{"compound": "TiOsGe", "space_group": "Ima2, No. 46", "system": "(1 1 0) surface", "method": "r2SCAN", "remark": "on the Ti2Os side of (110), O next to Ti, H to Os and Ti", "dissociative chemisorption energy of H2O with fragments on neighbouring sites at the r²SCAN level [eV]": -3.25}
{"compound": "NbSe4", "space_group": "P4/mcc, No. 124", "method": "r2SCAN+rVV10", "elongation of the Wulff shape": 2.15, "flatness of the equilibrium crystal shape": 1, "dominant facet family's share of the equilibrium crystal shape (ECS) area [%]": 58, "average surface energy of the equilibrium crystal shape [J m-2]": 0.292, "ΔEf (5 nm particle) [eV atom⁻¹]": -0.560, "sphericity (Wulff construction)": 0.85}
{"compound": "Na3InS3", "space_group": "C2/c, No. 15", "method": "derived from HSE06, and from the study of self-trapping (r2SCAN+rVV10, with the carrier's self-interaction removed), with any spin-orbit correction", "computed Eg (incl. any SOC shift) − STH level depth [eV]": 2.20}
{"compound": "face-centered cubic Ir", "system": "without spin polarization", "method": "r2SCAN", "E_form [eV atom⁻¹]": 0.00}
{"compound": "stillwellite-type CaBPO5", "method": "r2SCAN+U ΔSCF, scaled to measurement", "predicted lowest Ce³⁺ 4f → 5d excitation energy [eV]": 4.30}
{"compound": "Bi3TiNbO9", "space_group": "P21, No. 4", "method": "r2SCAN", "atomic volume [Å³ per atom]": 13.3}
{"compound": "wurtzite BeO", "space_group": "P63mc, No. 186", "method": "an optimally tuned hybrid (PBE-based)", "computed Eg^dir − Eg (optimally tuned hybrid) [eV]": 0.00, "tuned short-range Hartree–Fock exchange fraction [%]": 36.6, "quadratic spread of the Wannier function used to tune the functional [Å²]": 0.82}
{"compound": "ErBiCl6", "space_group": "C2, No. 5", "method": "HSE06+D3", "remark": "4f levels left out", "computed minimum direct band gap [eV]": 5.08, "computed E_gap with SO coupling [eV]": 4.04}
{"compound": "BaLa17Sc6O36", "space_group": "P1", "method": "r2SCAN", "modulus of rigidity (G) [GPa]": 42, "E-modulus [GPa]": 112}
{"compound": "Tl3TaSe4", "space_group": "I-43m, No. 217", "method": "r2SCAN", "electron density-of-states effective mass [m0]": 4.32, "hole DOS mass [m0]": 4.07, "smallest vertical gap to the next band up among states near the conduction band edge [eV]": 0.00, "smallest principal value of the conduction-band effective mass tensor [m0]": 1.00, "largest principal value of the conduction-band effective mass tensor [m0]": 1.00, "energy separation between the CBM and the opposite-spin conduction band edge [eV]": 0.00}
{"compound": "Ta8Os", "space_group": "I4/mmm, No. 139", "system": "(1 1 0) surface", "method": "r2SCAN", "remark": "on the Ta2Os side of (110), with the saddle 0.25 eV below the gas", "r²SCAN barrier height Eb for dissociative chemisorption of gaseous H2 [eV]": 0}
{"compound": "DyFe2Al2B", "space_group": "P4/mmm, No. 123", "system": "(1 0 0) surface", "method": "r2SCAN", "remark": "on the DyFeB side of (100), next to Dy and Fe", "dissociative chemisorption energy of CH4 with fragments on neighbouring sites at the r²SCAN level [eV]": -0.60}
{"compound": "Zr15TaO32", "space_group": "P1, No. 1", "method": "r2SCAN", "compression modulus [GPa]": 204}
{"compound": "Ca3AlN3", "space_group": "P63/m, No. 176", "system": "(0001) surface", "method": "r2SCAN", "surface energy σ [J m-2]": 0.67}
{"compound": "MgIn2GeN4", "space_group": "Pmn21, No. 31", "system": "(0 1 0) surface, against: InP", "method": "band alignment (HSE06, as a correction to r2SCAN+rVV10)", "remark": "about 0.3 eV less on a face of like energy", "Ev(InP) − Ev (HSE06, lowest-energy facet) [eV]": 0.34, "minimum band offset relative to InP (HSE06) [eV]": 0.33}
{"compound": "BaCdO2", "space_group": "Pnma", "method": "r2SCAN", "compression modulus [GPa]": 93}
{"compound": "Au31InS16", "space_group": "R-3m, No. 166", "method": "B3LYP", "net magnetization [μB per atom]": 0.00}
{"compound": "RbSn3", "space_group": "P63/mmc, No. 194", "method": "r2SCAN+rVV10", "density ρ [g/cm^3]": 5.25, "E_hull (compound itself excluded from the hull) [meV per atom]": 69, "E_coh [eV atom⁻¹]": 2.97, "DOS at EF [per eV per atom]": 0.35}
{"compound": "Cd2GeAs4", "space_group": "Pnma, No. 62", "system": "(0 0 1) surface", "method": "r2SCAN", "ionization potential (IP) [eV]": 4.92}
{"compound": "GaV3O8", "space_group": "Cm, No. 8", "method": "r2SCAN+U", "E_form [eV atom⁻¹]": -2.33}
{"compound": "MgHg2CdS4", "space_group": "I-42m, No. 121", "method": "HSE06", "computed energy gap [eV]": 1.73}
{"compound": "Y2TiN", "space_group": "Immm, No. 71", "system": "(0 0 1) surface", "method": "r2SCAN", "workfunction [eV]": 3.00}
{"compound": "La3SnTe2", "space_group": "C2/c", "method": "r2SCAN+rVV10", "remark": "99% if the elements aren't told apart", "dominant facet family's share of the equilibrium crystal shape (ECS) area [%]": 66}
{"compound": "Zn4Ta2O9", "space_group": "P-3c1, No. 165", "method": "r2SCAN", "compression modulus [GPa]": 178}
{"compound": "Zn8MnAl15O32", "space_group": "C2/m, No. 12", "method": "r2SCANh", "remark": "the magnetic order is undecided", "net magnetization [μB per atom]": 0.07}
{"compound": "La3Ga5O12", "space_group": "Ia-3d", "method": "HSE06", "net magnetization [μB per atom]": 0.00}
{"compound": "Y3Ni4P4", "space_group": "Immm", "method": "r2SCAN", "remark": "+0.92 eV on another face", "E_ads(H) − E_ads(NH2) (r²SCAN) [eV]": 0.13}
{"compound": "Mg5SeS4", "space_group": "I4/mmm, No. 139", "method": "r2SCAN", "density ρ [g/cm^3]": 3.00, "E_hull (compound itself excluded from the hull) [meV per atom]": 13, "E_coh [eV atom⁻¹]": 3.91}
{"compound": "K2DyCl5", "space_group": "Pnma, No. 62", "method": "G0W0@r2SCAN", "remark": "4f levels left out", "computed G0W0 band gap [eV]": 8.30}
{"compound": "Hg2SiO4", "space_group": "Fddd, No. 70", "method": "r2SCAN+D4", "atomic volume [Å³ per atom]": 14.0}
{"compound": "LuAg2", "space_group": "I4/mmm, No. 139", "system": "(1 0 3) surface", "method": "r2SCAN", "surface energy σ [J m-2]": 1.39}
{"compound": "Pr7Ni3", "space_group": "P63mc, No. 186", "method": "r2SCAN", "E_form [eV atom⁻¹]": -0.15}